Computed values

reaction (Cp)* → cyclo[CCHCHCHCH]* + H* on Si-terminated IrSi(011) (axes b < a < c)
functional: rev-vdW-DF2
remark: not checked against measurements
energy of reaction with all species adsorbed separately: 0.30 eV

Al$_{0.67}$Sc$_{0.33}$N in the wurtzite structure with 4.17% C and 4.17% O anion substitution, zero stress, one Al$_{32}$Sc$_{16}$C$_{2}$N$_{44}$O$_{2}$ special quasirandom structure (SQS), single-domain
functional: r²SCAN
remark: not checked against measurements
piezoelectric coefficient e$_{33}$: 2.51 C m⁻²
piezoelectric coefficient e$_{31}$: -0.72 C m⁻²
piezoelectric coefficient e$_{15}$: -0.24 C m⁻²
e31,f piezoelectric coefficient of a substrate-clamped film: -2.21 C m⁻²

amorphous-phase In$_{2}$O$_{3}$, O atom (bonded to 4 In; 2.67 Å from the defect) at an O vacancy holding two H (charge +2; as one H on metal and a hydroxyl; the missing O was bonded to 4 In; nearest metals In at 2.0 Å, In at 2.1 Å, In at 2.7 Å, In at 2.8 Å and In at 3.8 Å)
functional: r²SCAN
remark: such values missed their lab check; a learned potential made the glass
nuclear quadrupole coupling constant C_Q of ¹⁷O: -2.38 MHz
η$_{Q}$: 0.70

baddeleyite (zirconia), (Ti$_{Zr}$–C$_{O}$) defect complex, charge -2, at a 4-fold site of O, C1 symmetry, atom: the defect's C, with 1 Ti, 3 Zr and 3 O as neighbours
functional: r²SCAN
remark: the structure may be metastable in r2SCAN
largest principal self-force constant with all other atoms frozen: 28.3 eV/Å²
second-largest eigenvalue of the single-atom Hessian (all other atoms frozen): 17.1 eV/Å²
minimum principal value of the onsite force-constant tensor Φ$_{ii}$ (all other atoms clamped): 15.9 eV/Å²

monoclinic (P21/c) Hf0.5Zr0.5O2 with In on 12.5% of the cation sites and Nb on 12.5% of the cation sites, stress-free, one quasi-random Hf12Zr12In4Nb4O64 cell
functional: LDA
remark: not checked against measurements
smallest pseudocubic lattice constant: 5.056 Å
median of the three pseudocubic lattice parameters: 5.156 Å
longest pseudocubic lattice parameter: 5.216 Å

α-alumina, (Mg$_{Al}$–F$_{O}$) defect complex, most stable geometry for each charge state
functional: HSE06
remark: not checked against measurements
formation energy relative to the unstrained crystal at -1.5% hydrostatic volume strain, defect charge 0: 116 meV
formation energy relative to the unstrained crystal at +1.5% hydrostatic volume strain, defect charge 0: -118 meV
strain-induced shift in formation energy under -2% in-plane biaxial strain on (001), charge state q = 0: 238 meV
strain-induced shift in formation energy under +2% in-plane biaxial strain on (001), charge state q = 0: -262 meV
E$_{form}$(ε = -1%) − E$_{form}$(ε = 0), uniaxial σ ∥ [100], q = 0, lowest-energy orientation: 20 meV
E$_{form}$(ε = +1%) − E$_{form}$(ε = 0), uniaxial σ ∥ [100], q = 0, lowest-energy orientation: -70 meV

amorphous InGaZnO4 with 6.9 OH per nm², reacted AlEt3 (split into C4H10Al (on O) and C2H5 (on Ga)), coverage 0.86 per nm²
functional: r2SCAN on r2SCAN+rVV10 geometries
remark: one small patch, and a learned potential made the glass; the surface is metastable, as it has a lower form; other products may be lower
adsorbate-induced VL shift vs. the surface before adsorption: -0.22 eV

gaseous i-C3F7, name: heptafluoroisopropyl radical
functional: binary-encounter-Bethe (BEB) theory on Hartree-Fock orbitals with an ωB97M-V threshold
remark: not checked against measurements
total ionization cross section at an incident electron energy of 100 eV: 10.0 Å²
total ionization cross section at an incident electron energy of 200 eV: 9.67 Å²
total ionization cross section at an incident electron energy of 500 eV: 6.61 Å²
total ionization cross section at an incident electron energy of 1000 eV: 4.27 Å²

Si dangling bond back-bonded to three Si atoms near the HfSiO$_{4}$/Si(001) interface, 0.6 Å deep in Si, interface 2, bottom Si(001)/HfSiO$_{4}$ interface
functional: HSE06
remark: one site in one model; this method failed its lab check
vertical trap level E$_{T}$ − E$_{V}$(Si) for charge 0 → -1: 1.19 eV
relaxation energy after the vertical transition from charge 0 to -1: 0.33 eV
vertical trap level E$_{T}$ − E$_{V}$(Si) for charge -1 → 0: 0.39 eV
relaxation energy after the vertical transition from charge -1 to 0: 0.47 eV
ΔQ (0/-1): 3.0 amu^½ Å

reaction Mo(N(CH3)2)(NH2)* → Mo(N(CH3)2)(NH)* + H* on Mo/N-terminated β-Mo2N(001)
functional: rev-vdW-DF2
remark: this method missed its lab check
activation energy (E$_{a}$) relative to the adsorbed reactant state: 1.17 eV

Ge_S in a puckered GeS single layer without substrate
functional: HSE06
equilibrium charge state at midgap: 0.00 e
highest stable charge state: 1 e
lower limit of the stable charge-state range: -1 e

gas-phase reaction Al(N(CH3)2)2Cl → Al(N(CH3)2)(CH3N)Cl + CH3
functional: rev-vdW-DF2//PBE0-D3(BJ)
remark: not checked against measurements
ΔH$_{r}$(T = 298 K): 357.2 kJ mol⁻¹

adsorbate-free Mo(110), surface Mo atom (bonded to 10 Mo, and to C of the adsorbate; 0.1 Å above the adsorbate-free surface's top heavy atom) beside reacted COS (split into CO (on Mo) and S (on Mo)), adsorbate coverage of 0.89 per nm²
functional: r2SCAN on r2SCAN+rVV10 geometries
remark: other products may be lower
ground-state q$_{Bader}$(Mo): 0.30 e
Mo Bader charge (core-hole state, incl. hole charge): -0.17 e

subsurface interstitial O under the Al-terminated γ-TiAl(110) surface, indices of the four-atom cell, the most weakly bound atom of an adsorbed layer of 4.4 O atoms/nm² (3 per cell), with the others left on the surface, most stable site up to 2.15 Å deep
functional: rev-vdW-DF2
largest shift in a host atom's position caused by all oxygen atoms in the cell: 0.27 Å
total host strain energy E$_{strain}$ from all O atoms in the cell: 0.91 eV

an isolated pair of neutral Ar and Te atoms, lowest electronic state found, relative to the separate atoms
functional: scalar-relativistic ωB97M-V
remark: not checked against measurements
V(r = 3.25 Å): 0.066 eV
V(r = 3.5 Å): 0.008 eV

NH(ads) layer on ScSi(010) (Sc/Si-term., c < a < b), in-plane cell area 1.16 nm²
functional: r2SCAN+rVV10//rev-vdW-DF2
remark: not checked against measurements
adsorbate formation energy averaged over the layer, 0.9 nm⁻², with chemical potentials set by NH$_{3}$(g) and H$_{2}$(g): -0.40 eV
adsorbate formation energy averaged over the layer, 3.4 nm⁻², with chemical potentials set by NH$_{3}$(g) and H$_{2}$(g): -0.64 eV
adsorbate formation energy averaged over the layer, 11.2 nm⁻², with chemical potentials set by NH$_{3}$(g) and H$_{2}$(g): -0.63 eV